{"formula": "c-zirconia", "xc": "r²SCAN+rVV10", "magnetic moment per atom [μ_B/atom]": 0.0}